| compound | space group | functional | remark | highest phonon wavenumber at q = 0 (without LO–TO splitting) [cm-1] |
|---|---|---|---|---|
| CCaNi | P42/mmc, No. 131 | WC | without LO-TO splitting | 854 |
| IrPt3 | P4/mmm, No. 123 | PBEsol | without LO-TO splitting | 193 |